Simulation summary

When Zn2SSe [P-4m2, #115] is calculated with PET-OMAD-S (machine-learned potential), the energy relative to the R3m ordering is -2.535 meV per atom.